Simulation summary

Compound & Space group & System & Functional & Remark & Theoretical band gap E$_{g}$ [eV] \\
\hline
Sc$_{x}$Dy$_{1-x}$AlO$_{3}$ (x = 0.75) & Pnma & configurationally random alloy & HSE06 & 4f levels left out & 6.6 \\
Zn4Se3S & P-43m & - & r²SCAN & - & 2.0 \\
Cd$_{x}$Mn$_{1-x}$Se (x = 0.25) & P6$_{3}$mc & configurationally random alloy & HSE06 & - & 2.7 \\
Ni$_{x}$Mg$_{1-x}$TiO$_{3}$ (x = 0.875) & R$\bar{3}$ & configurationally random alloy & HSE06 & - & 4.3 \\